| compound | method | N–H bond length in the adsorbate [Å] |
|---|---|---|
| Hf(NH2)F2 adsorbed on HfN(100) exposing both Hf and N atoms | rev-vdW-DF2 | 1.03 |